[r2SCAN] Sc₂MnPd (P4/mmm, #123): shortest Sc–Pd bond length = 2.87 Å, shortest Sc–Mn bond length = 2.90 Å
[r2SCAN] Sr₅InAl₈ (R3̄m, #166): volume per atom = 25.8 Å³/atom
[r2SCAN+rVV10] Sr₂GeSbTe₅ (Cmc2₁, #36): zz component of the Ge electric-field-gradient tensor in its principal axis system = -4.14 ×10²¹ V/m², EFG asymmetry parameter η at the Ge site = 0.40, magnitude of CQ(Ge) = 19.6 MHz, highest nuclear quadrupole resonance frequency of germanium = 3.23 MHz, zz component of the Sb electric-field-gradient tensor in its principal axis system = -7.25 ×10²¹ V/m², EFG asymmetry parameter η at the Sb site = 0.32
[r2SCAN] M-type HoTaO₄: elastic stiffness constant C44 = 68.1 GPa, elastic stiffness constant C55 = 101 GPa, elastic stiffness constant C66 = 70.2 GPa, elastic stiffness constant C15 = 10.8 GPa, elastic stiffness constant C25 = -7.2 GPa, elastic stiffness constant C35 = -24.6 GPa
[r2SCAN] Nb3Fe8Al (R3m): net magnetic moment μ = 1.33 μB per atom
[r2SCAN] Ce₂AlGe₆ (C2/m, #12): calculated band gap = 0.00 eV
[r2SCAN+rVV10] Ba₃GeAs (P2₁/m, #11): average volume of barium atoms by Bader partitioning = 37.4 Å3, average volume of germanium atoms by Bader partitioning = 38.1 Å3, average volume of arsenic atoms by Bader partitioning = 46.7 Å3
[r2SCAN] BaAg₂Zn₃ (P6/mmm, #191): modulus of elasticity in shear = 21.3 GPa, tensile modulus = 57.0 GPa, Poisson's ratio = 0.34, mass density = 7.22 g/cm³, bulk modulus (K) = 57.9 GPa, universal anisotropy index A^U = 0.22